MACE-MPA-0 (machine-learned potential) run on ordered In0.5Ga0.5AlO3 (Cm, no. 8) (remark: doubtful: it relaxed to a cell whose proportions differ from the given one's by over 8%) finished: bulk modulus = 148 GPa
PET-MAD-S 1.6 (machine-learned potential) run on Ta6C2N (P312, no. 149) finished: bulk modulus = 259 GPa
PBEsol run on Ni3Pd (Pmmm, no. 47) finished: bulk modulus = 217 GPa
r²SCAN run on Li2TaNbO6 (R3) finished: bulk modulus = 125 GPa